Computed values

α-quartz O2Si, Mg_Si–Mg_Si, charge 0, atom: O with 2 O at 1.41 to 1.52 Å, part of the defect
functional: r2SCAN
Bader charge of O (ground state): -0.07 e